Calculated properties

Formula; Case; Method; Remark; Result
a-In–Ga–Zn–O with cation ratio In:Ga:Zn = 2:2:1; "In atom (bonded to 6 O and 1 H; to 6 O without the defect; 2.08 Å from the defect) at interstitial H (charge -1; as H on metal; nearest metals Zn at 1.9 Å, In at 1.9 Å, In at 2.1 Å, In at 3.2 Å and In at 3.3 Å)"; HSE06 on r²SCAN geometries; "such values missed their lab check, which had only other elements; a learned potential made the glass; usually not the lowest form at this charge; the sign means little, as η is near 1"; quadrupole coupling C_Q of ¹¹⁵In -133 MHz
an isolated pair of neutral Mg and Bi atoms; lowest electronic state found, head-on collision, by centre-of-mass energy; scalar-relativistic PBE0; not checked against measurements; "distance of closest approach (at 300 eV) 0.818 Å; distance of closest approach (at 1000 eV) 0.570 Å; distance of closest approach (at 3000 eV) 0.394 Å"